Computed values

When Pca2₁ ZrO2 with 6.25% Al on cation sites and compensating vacancies on 1.56% of O sites, dopants filling adjacent cation planes perpendicular to the b axis in turn (zero stress, Zr30Al2O63 supercell, single domain, axis 1 ∥ long axis, axis 3 ∥ P (fluorite reference)) is calculated with r²SCAN (remark: not checked against measurements), the e33 piezoelectric coefficient is -1.64 C/m2, the e31 piezoelectric coefficient is -2.04 C/m2, the e32 piezoelectric coefficient is -1.80 C/m2, the e15 piezoelectric coefficient is -0.27 C/m2 and the e24 piezoelectric coefficient is 0.88 C/m2.
We ran GGA-PBEsol on erbium-doped HfO2 in the polar Pca2_1 phase, Er on 6.25% of cation sites with compensating V_O on 1.56% of O sites ((111) film, +2% biaxial strain, Hf30Er2O63 SQS cell, single domain, axis 1 = long axis, axis 3 ∥ P (fluorite reference)) (remark: not checked against measurements) and found that its e33 piezoelectric coefficient is -1.28 C/m2, its e31 piezoelectric coefficient is -2.28 C/m2, its e32 piezoelectric coefficient is -1.64 C/m2, its e15 piezoelectric coefficient is -0.37 C/m2 and its e24 piezoelectric coefficient is 0.67 C/m2.
When polar orthorhombic (Pca21) Hf0.5Zr0.5O2 with Ce on 6.25% of the cation sites ((001) film at -1% biaxial strain, one quasi-random Hf15Zr15Ce2O64 cell, single domain, axis 1 the long one and 3 along the polarization as counted from fluorite) is calculated with DFT-LDA (remark: not checked against measurements), the e33 piezoelectric coefficient is -1.43 C/m2, the e31 piezoelectric coefficient is -0.85 C/m2, the e32 piezoelectric coefficient is -1.54 C/m2, the e15 piezoelectric coefficient is -0.02 C/m2 and the e24 piezoelectric coefficient is 0.82 C/m2.
We ran r2SCAN+rVV10 on lanthanum-doped Hf0.5Zr0.5O2 in the polar Pca2_1 phase, La on 6.25% of cation sites with compensating V_O on 1.56% of O sites ((001) film, +2% biaxial strain, Hf15Zr15La2O63 SQS cell, single domain, axis 1 = long axis, axis 3 ∥ P (fluorite reference)) (remark: not checked against measurements) and found that its e33 piezoelectric coefficient is -2.12 C/m2, its e31 piezoelectric coefficient is -2.98 C/m2, its e32 piezoelectric coefficient is -2.08 C/m2, its e15 piezoelectric coefficient is -0.66 C/m2 and its e24 piezoelectric coefficient is 0.40 C/m2.
We ran DFT-LDA on scandium-doped HfO2 in the polar Pca2_1 phase, Sc on 12.5% of cation sites with compensating V_O on 3.12% of O sites ((111) film, +2% biaxial strain, Hf28Sc4O62 SQS cell, single domain, axis 1 = long axis, axis 3 ∥ P (fluorite reference)) (remark: not checked against measurements) and found that its e33 piezoelectric coefficient is -0.38 C/m2, its e31 piezoelectric coefficient is -0.58 C/m2, its e32 piezoelectric coefficient is -0.82 C/m2, its e15 piezoelectric coefficient is 0.07 C/m2 and its e24 piezoelectric coefficient is 0.83 C/m2.
We ran r²SCAN on polar orthorhombic (Pca21) Hf0.5Zr0.5O2 with Al on 12.5% of the cation sites and Ta on 12.5% of the cation sites (mechanically free, single Hf12Zr12Al4Ta4O64 SQS, monodomain, long axis as 1, polarization as 3, sign of P taken from the fluorite reference) (remark: not checked against measurements; the polar phase is strongly distorted; functionals disagree widely) and found that its e33 piezoelectric coefficient is -2.77 C/m2.
When wurtzite Al0.67Sc0.33N with Lu on 8.33% of the cation sites (stress-free, one quasi-random Al28Sc16Lu4N48 cell, single domain) is calculated with GGA-PBEsol (remark: not checked against measurements), the e33 piezoelectric coefficient is 2.86 C/m2, the e31 piezoelectric coefficient is -0.78 C/m2, the e15 piezoelectric coefficient is -0.24 C/m2 and the clamped-film piezoelectric coefficient e31,f is -3.08 C/m2.
We ran r²SCAN on polar orthorhombic (Pca21) Hf0.5Zr0.5O2 with C on 6.25% of the cation sites (mechanically free, single Hf15Zr15C2O64 SQS, monodomain, long axis as 1, polarization as 3, sign of P taken from the fluorite reference) (remark: not checked against measurements) and found that its e33 piezoelectric coefficient is -0.69 C/m2, its e31 piezoelectric coefficient is -1.53 C/m2, its e32 piezoelectric coefficient is -1.21 C/m2, its e15 piezoelectric coefficient is -0.26 C/m2 and its e24 piezoelectric coefficient is 0.49 C/m2.
When vacancy-compensated Mg-doped wurtzite AlN (Mg on 6.25% of cation sites, vacancies on 2.08% of N sites) (zero pressure, one Al45Mg3N47 SQS, single-domain state) is calculated with r2SCAN+rVV10 (remark: not checked against measurements), the e33 piezoelectric coefficient is 1.63 C/m2, the e31 piezoelectric coefficient is -0.57 C/m2, the e15 piezoelectric coefficient is -0.33 C/m2 and the clamped-film piezoelectric coefficient e31,f is -1.08 C/m2.
When calcium-doped HfO2 in the polar Pca2_1 phase, Ca on 3.12% of cation sites with compensating V_O on 1.56% of O sites ((111) film, -3% biaxial strain, Hf31CaO63 SQS cell, single domain, axis 1 = long axis, axis 3 ∥ P (fluorite reference)) is calculated with r²SCAN (remark: not checked against measurements), the e33 piezoelectric coefficient is -1.79 C/m2, the e31 piezoelectric coefficient is -1.09 C/m2, the e32 piezoelectric coefficient is -1.67 C/m2, the e15 piezoelectric coefficient is -0.12 C/m2 and the e24 piezoelectric coefficient is 0.68 C/m2.
When wurtzite ZnO with Mg on 33.3% of the cation sites ((0001) film at +3% biaxial strain, one quasi-random Zn32Mg16O48 cell, single domain) is calculated with r²SCAN (remark: not checked against measurements), the e33 piezoelectric coefficient is 2.10 C/m2, the e31 piezoelectric coefficient is -0.50 C/m2, the e15 piezoelectric coefficient is -0.33 C/m2 and the clamped-film piezoelectric coefficient e31,f is -2.27 C/m2.
We ran GGA-PBEsol on polar orthorhombic (Pca21) Hf0.5Zr0.5O2 with Tm on 18.8% of the cation sites and compensating vacancies on 4.69% of the O sites (stress-free, one quasi-random Hf13Zr13Tm6O61 cell, single domain, axis 1 the long one and 3 along the polarization as counted from fluorite) (remark: not checked against measurements; the polar phase is strongly distorted) and found that its e33 piezoelectric coefficient is -0.43 C/m2, its e31 piezoelectric coefficient is 0.30 C/m2, its e32 piezoelectric coefficient is -0.60 C/m2, its e15 piezoelectric coefficient is 0.22 C/m2 and its e24 piezoelectric coefficient is 0.83 C/m2.